Simulation summary

Task: estimate the CAM-B3LYP result for N2SeS2O2 (C2/c).
Answer: computed energy gap 5.14 eV

Task: estimate the rVV10 result for Bi2 Se4 Zn1 (R3m, #160).
Answer: computed energy gap 0.38 eV

Task: estimate the HSE06 result for Cd1 Pb2 S5 Sn2 (R-3m, #166) (+0.5% isotropic strain within the (0001) plane).
Answer: computed energy gap 0.65 eV

Q: What does PBEsol+DMFT give for Co2PtFe4 (I4mm)?
A: The computed energy gap is 0.00 eV.

Q: What does PBEsol+SOC give for Be1 Mn2 Se2 Te1 (P3m1, #156) (remark: not the ground state)?
A: The computed energy gap is 0.00 eV.

Q: What does HSE06 give for Cd1 Hg4 Pb1 Se2 Te4 (C2, #5)?
A: The computed energy gap is 1.80 eV.

Task: estimate the PBEsol result for C2 Mo1 W1 (P-6m2, #187).
Answer: computed energy gap 0.00 eV
As measured, it has a band gap of 0 eV (hexagonal, a metal, no gap).

Task: estimate the HSE06 result for Bi2 Ca1 O8 Sn1 (Imm2, #44).
Answer: computed energy gap 0.41 eV